Computed values

| Crystal | Space group | Case | Method | Remark | Result |
|---|---|---|---|---|---|
| BaPtCu | P-6m2 | La substituting for Ba, 1 in 8 | LDA | doubtful: it includes the strain energy of another functional's geometry | energy of substitution -0.64 eV |
| LaMg$_2$As$_2$ | P-3m1, #164 | (11-20) surface, 10.9 Å film | LDA | doubtful: it includes the strain energy of another functional's geometry | surface formation energy 1.01 J m-2 |
| CrSrF$_6$ | R-3m, #166 | (11-20) surface, 10.7 Å film | MS0 | doubtful: it includes the strain energy of another functional's geometry | surface formation energy -0.04 J m-2 |
| ZnCN$_2$ | R-3m, #166 | (10-10) surface, 9.3 Å film | PBEsol | - | valence band maximum below the vacuum level 5.02 eV |